| Crystal | Space group | Case | Functional | Remark | True stress at the onset of the first instability (soft phonon mode) [GPa] | Compressive strain (L0 − L)/L0 at the first loss of stability [%] |
|---|---|---|---|---|---|---|
| NbAl3 | I4/mmm | D022 structure, in compression along [100], other stresses relaxed | r²SCAN | not checked against measurements; approximate; only a few wavevectors were tested | 23.2 | 11.2 |